Simulation summary

[r2SCAN meta-GGA] Ge1 Pb1 Si1 [P-3m1], on the lattice of SnGeSi: mean distance to the nearest neighbour = 2.479 Å, mean distance from the Pb site to its 4 nearest neighbours = 2.816 Å